DFT results

HSE06 predicts that monoclinic VCrCl4I2 [C2/m] (remark: not the ground state) has a maximum atom-resolved spin moment of 2.948 Bohr magnetons.